Computed values

At the r2SCAN+D3(BJ) level, P2S3 [Pmn2_1] shows a computed lowest direct bandgap of 2.616 eV.
According to rVV10, PtHfSSe3 [P3m1] has a bulk modulus K of 40 GPa.